Calculated properties

When the dissociative attachment process e + (CF₃CO)₂O → F + CF₃C(O)OC(O)CF₂⁻ in the gas phase (parent molecule: trifluoroacetic anhydride) is calculated with ωB97M-V//ωB97X-D3(BJ) (remark: not checked against measurements), the thermodynamic energy threshold E_thr at 0 K is 2.27 eV.
When the gas-phase dissociation GeCl(NMe2) → GeCl + NMe2 is calculated with r2SCAN-D4//ωB97X-D3(BJ) (remark: not checked against measurements), the dissociation energy at 0 K is 3.17 eV.
We ran r2SCAN on near-interfacial V_O defect with one F atom added, a-HfO₂ on a-InGaZnO₄ (1.0 Å deep in a-InGaZnO₄, measured from interface 1) (remark: one site in one model; includes a wider rearrangement of the stack; a lower structure may be missing; not checked against measurements) and found that its binding energy of F relative to a free F atom (positive if bound), Fermi level at the VBM of amorphous InGaZnO₄ is 3.04 eV, its detachment energy of fluorine as a free atom when the Fermi level lies at midgap of amorphous InGaZnO₄ is 3.80 eV and its dissociation energy for release of a free F atom, EF = E_CBM of a-InGaZnO₄ is 4.55 eV.
When gaseous ZrCl3(NEt2) (name: trichloro(diethylamido)zirconium) is calculated with B2GP-PLYP-D3(BJ)//ωB97X-D3(BJ) (remark: not checked against measurements), the VIE is 9.09 eV, the adiabatic ionization energy is 8.39 eV, the vertical electron affinity is 0.25 eV, the EA_ad is 0.94 eV and the vertical photodetachment energy of the anion is 1.46 eV.
When Cl₂ on bare tetragonal rutile TiO₂(110) (molecularly adsorbed at 0.87 per nm²) is calculated with HSE06-D3//r2SCAN+rVV10 (remark: not checked against measurements; depends on the slab's thickness), the E_slab+ads − E_slab − E_ads,free is -0.61 eV.
We ran rev-vdW-DF2 on SiI3N(C(CH3)(NCH3))(CH3) adsorbed on Si-terminated MnP-type RhSi(011) (axes b < a < c) (remark: this method missed its lab check; a lower, chelated state may have been missed) and found that its chemisorption or physisorption energy (negative if bound) is -1.50 eV and its formation energy, gas references CH₄, NH₃, SiH₄, HI and H₂ is 0.32 eV.
We ran r2SCAN on an In atom (bonded to 5 O; 3.75 Å from the defect) at interstitial H (charge -1; as H on metal; nearest metals Zn at 1.7 Å, In at 1.8 Å, Zn at 3.0 Å, In at 3.2 Å and In at 3.3 Å) in indium zinc oxide (amorphous, 2 In per 1 Zn) (remark: such values missed their lab check, which had only other elements; a learned potential made the glass; usually not the lowest form at this charge) and found that its indium-115 quadrupolar coupling C_Q is 273 MHz and its EFG tensor asymmetry is 0.62.
We ran r2SCAN on vacancy-assisted aluminum migration in TiN (#225) (replacing titanium, paired with a vacancy on the Ti sublattice, rich limits from elemental solids or vacancy formation energy falling to zero, secondary compounds ignored) (remark: this method missed its lab check; diffusion in real samples may be far faster) and found that its activation energy for diffusion including vacancy formation in the titanium-rich limit is 5.89 eV and its activation energy for diffusion including vacancy formation in the nitrogen-rich limit is 3.68 eV.